Computed values

At the r²SCAN+rVV10 level, ordered K3OI0.5Br0.5 (P4/mmm) shows a specific heat capacity at constant volume c_V (T = 298 K) of 0.503 J g⁻¹ K⁻¹.
At the r²SCAN+rVV10 level, ZnMnTe2 (R3m) shows a specific heat capacity at constant volume c_V (T = 298 K) of 0.256 J g⁻¹ K⁻¹.
At the r2SCAN level, ordered Ba0.5Sr0.5Al2O4 (Imm2) shows a specific heat capacity at constant volume c_V (T = 298 K) of 0.530 J g⁻¹ K⁻¹.
According to r²SCAN+U, Mg14ZnNiO16 (Pmmm) has a specific heat capacity at constant volume c_V (T = 298 K) of 0.826 J g⁻¹ K⁻¹.
According to r²SCAN+rVV10, ordered CdSnAs0.5P1.5 (C2) has a specific heat capacity at constant volume c_V (T = 298 K) of 0.291 J g⁻¹ K⁻¹.
According to r²SCAN+U, SrV2(P2O7)2 (P-1) has a specific heat capacity at constant volume c_V (T = 298 K) of 0.623 J g⁻¹ K⁻¹.
According to r²SCAN+rVV10, Sr3P4 (Fdd2) has a specific heat capacity at constant volume c_V (T = 298 K) of 0.417 J g⁻¹ K⁻¹.
According to r²SCAN+U, KFeCl3 (Pnma) has a specific heat capacity at constant volume c_V (T = 298 K) of 0.590 J g⁻¹ K⁻¹.